Computed values

| crystal | symmetry | case | theory | ionization energy [eV] |
|---|---|---|---|---|
| AgPbAsS3 | P21/c | (001) surface, 10.8 Å film | r2SCAN | 5.61 |
| TlAsF6 | R-3 | (11-20) surface, 11.3 Å film | PBEsol | 8.93 |